Cl2 adsorbed on α-cristobalite SiO2(101) with 4.9 Si-CH3 per nm² (coverage 0.61 per nm², intact) was studied in r²SCAN+rVV10 (remark: at best metastable, as a reacted form is lower in r2SCAN+rVV10), where its deformation energy of the surface equals 0.03 eV, its deformation energy of the adsorbate equals 0.00 eV, its interaction energy of the deformed adsorbate and surface equals -0.31 eV, its nonlocal dispersion term of the adsorption energy equals -0.16 eV, its zero-point energy change on adsorption equals 0.02 eV and its highest harmonic wavenumber of the adsorbate equals 521 cm-1.
CH4 on amorphous HfO2 with 6.7 OH/nm² (adsorbed as the whole molecule, 0.84 per square nanometre) was studied in r²SCAN+rVV10 (remark: one small patch, and a learned potential made the glass), where its deformation energy of the surface equals 0.00 eV, its deformation energy of the adsorbate equals 0.00 eV, its interaction energy of the deformed adsorbate and surface equals -0.29 eV, its nonlocal dispersion term of the adsorption energy equals -0.17 eV, its zero-point energy change on adsorption equals 0.03 eV and its highest harmonic wavenumber of the adsorbate equals 3135 cm-1.